Calculated properties

[GGA-PBEsol] AgBGaNaO4 (I-4): mean electron mass = 0.35 electron masses
[r²SCAN+D3(BJ)] AlGa5In2S4Te4 (Cm) (remark: doubtful: the gap is so narrow that the bands may be inverted): mean electron mass = 0.24 electron masses
[GGA-PBEsol] MgP2Zn2 (C2/m) (remark: doubtful): mean electron mass = 0.20 electron masses
[GGA-PBEsol] CdHgMg3SeTe4 (Cm): mean electron mass = 0.12 electron masses